DFT results

formula; space group; system; method; remark; result
C; Fd-3m; Co on C's site, charge -1, spin 1, about C3v symmetry, nucleus: C with 4 C at 1.51 to 1.55 Å, 2.6 Å from the atom with the most spin, mean of 3 alike; HSE06; -; "isotropic ¹³C hyperfine coupling a 5.74 MHz; axial ¹³C hyperfine coupling b (A∥ = a + 2b) 0.99 MHz; net spin on the atom (in its Voronoi cell) 0.012 electrons; net s spin on the atom (in its PAW sphere) 0.002 electrons; net p spin on the atom (in its PAW sphere) 0.006 electrons"
4H-silicon carbide; -; substitutional Ir impurity at the Si site (IrSi), 4H polytype, charge -1, spin 1, on the hexagonal site of Si, about Cs symmetry, nucleus: C with 4 Si at 1.87 to 1.89 Å, 4.77 Å from the atom with the most spin, mean of 2 alike; DD-PBE0 on HSE06 geometries; the ground state is unsure; "isotropic ¹³C hyperfine coupling a 11.7 MHz; axial ¹³C hyperfine coupling b (A∥ = a + 2b) 0.87 MHz; net spin on the atom (in its Voronoi cell) 0.019 electrons"